Computed values

Crystal & Space group & Case & Method & Result \\
\hline
AlAs$_{3}$Ga$_{2}$ & I$\bar{4}$m2 & neutral aluminum antisite on the gallium site, 54-atom cell, from the pure elements & DFT (PBE) & E$_{form}$ -0.28 eV \\
CoNi$_{2}$Si$_{6}$ & Immm & - & DFT (PBEsol) & mean atomic volume 12.8 Å3/atom \\